Within r2SCAN-D4//ωB97X-D3(BJ), the gas-phase ligand exchange TaH3Cp2 + AlH3 → TaH4Cp + AlH2Cp (remark: not checked against measurements) is found to have a ΔH_rxn at 298 K of 178.1 kJ/mol. Within r2SCAN-D4//ωB97X-D3(BJ), the metathesis reaction BBr(CH3)2 + Al(CH3)3 → B(CH3)3 + Al(CH3)2Br in the gas phase (remark: not checked against measurements) is found to have a ΔH_rxn at 298 K of -85.3 kJ/mol. the gas-phase abstraction Mo((CH3)3CN)2(N(CH3)2)2 + H → Mo((CH3)3CN)2(CH3NCH2)(N(CH3)2) + H2 was studied in PW6B95-D3(BJ)//ωB97X-D3(BJ) (remark: the same calculation in ωB97M-V missed its lab check on transition metals' reaction enthalpies), where its ΔH_rxn at 298 K equals -71.5 kJ/mol. the gas-phase abstraction Rh(EtCp)(CO)2 + H → Rh(cyclo[C(CHCH3)CHCHCHCH])(CO)2 + H2 was studied in PBE0-D3(BJ)//ωB97X-D3(BJ) (remark: the same calculation in ωB97M-V missed its lab check on transition metals' reaction enthalpies), where its ΔH_rxn at 298 K equals -65.0 kJ/mol. the gas-phase ligand exchange Ir(CH2CHCH2)(CO)3 + Zn(C2H5)2 → Ir(C2H5)(CO)3 + Zn(CH2CHCH2)(C2H5) was studied in PBE0-D3(BJ)//ωB97X-D3(BJ) (remark: not checked against measurements), where its ΔH_rxn at 298 K equals 52.7 kJ/mol. the gas-phase protolysis TiCp(OH)Cl2 + H2O → TiCp(OH)2Cl + HCl was studied in PBE0-D3(BJ)//ωB97X-D3(BJ) (remark: the same calculation in ωB97M-V missed its lab check on transition metals' reaction enthalpies), where its ΔH_rxn at 298 K equals 35.8 kJ/mol. Within CCSD(T)//ωB97X-D3(BJ), the gas-phase protolysis Ti(CH3O)F3 + CH3OH → Ti(CH3O)2F2 + HF (remark: the same calculation in ωB97M-V missed its lab check on transition metals' reaction enthalpies) is found to have a ΔH_rxn at 298 K of 22.1 kJ/mol. Within PW6B95-D3(BJ)//ωB97X-D3(BJ), the gas-phase abstraction ReCl5 + CH3 → ReCl4 + CH3Cl (remark: the same calculation in ωB97M-V missed its lab check on transition metals' reaction enthalpies; strong spin-orbit coupling is left out) is found to have a ΔH_rxn at 298 K of -88.6 kJ/mol. the gas-phase ligand exchange HfHCl3 + AlH3 → HfH2Cl2 + AlH2Cl was studied in r2SCAN-D4//ωB97X-D3(BJ) (remark: not checked against measurements), where its ΔH_rxn at 298 K equals 50.2 kJ/mol. the gas-phase reaction of Pt(CH2CHCH2)2 with CH4 giving the oxidative-addition product PtH(CH2CHCH2)2(CH3) was studied in ωB97M-V//ωB97X-D3(BJ) (remark: this method missed its lab check on transition metals' reaction enthalpies; a species has a lower, rearranged form), where its ΔH_rxn at 298 K equals 116.6 kJ/mol, its ΔrG(100 °C, 1 bar) equals 166.9 kJ/mol, its ΔrG(200 °C, 1 bar) equals 180.5 kJ/mol, its ΔrG(300 °C, 1 bar) equals 193.9 kJ/mol and its ΔrG(400 °C, 1 bar) equals 207.2 kJ/mol. Within PW6B95-D3(BJ)//ωB97X-D3(BJ), the gas-phase protolysis HfHI3 + H2 → HfH2I2 + HI (remark: the same calculation in ωB97M-V missed its lab check on transition metals' reaction enthalpies) is found to have a ΔH_rxn at 298 K of 191.1 kJ/mol. Within r2SCAN-D4//ωB97X-D3(BJ), the gas-phase abstraction Ir(Me-amd)(CO)2 + O → Ir(CH3NC(CH2)NCH3)(CO)2 + OH (Me-amd: N,N'-dimethylacetamidinate) (remark: the same calculation in ωB97M-V missed its lab check on transition metals' reaction enthalpies) is found to have a ΔH_rxn at 298 K of -60.1 kJ/mol. Within CCSD(T)//ωB97X-D3(BJ), the gas-phase proton-transfer reaction MoOCl4 + HBr → MoOBrCl3 + HCl (remark: the same calculation in ωB97M-V missed its lab check on transition metals' reaction enthalpies) is found to have a ΔH_rxn at 298 K of -6.7 kJ/mol. Within CCSD(T)//ωB97X-D3(BJ), the gas-phase proton-transfer reaction MoO2BrF + HF → MoO2F2 + HBr (remark: the same calculation in ωB97M-V missed its lab check on transition metals' reaction enthalpies) is found to have a ΔH_rxn at 298 K of 13.8 kJ/mol. the abstraction reaction Si(CH3)4 + Cl → Si(CH2)(CH3)3 + HCl in the gas phase was studied in PW6B95-D3(BJ)//ωB97X-D3(BJ), where its ΔH_rxn at 298 K equals -6.8 kJ/mol. Within CCSD(T)//ωB97X-D3(BJ), gas-phase abstraction from CrO2Cl2 by SiH3 to form CrO2Cl and SiH3Cl (remark: the same calculation in ωB97M-V missed its lab check on transition metals' reaction enthalpies; a large T1 diagnostic) is found to have a ΔH_rxn at 298 K of -163.5 kJ/mol.